Simulation summary

With DFT-PBEsol, we obtain for a neutral missing Rh atom (VRh) in RuRhGa$_{2}$ (space group Fm$\bar{3}$m) (32-atom supercell, elemental reference states) (remark: doubtful) a defect formation enthalpy ΔH$_{f}$ of 1.98 eV.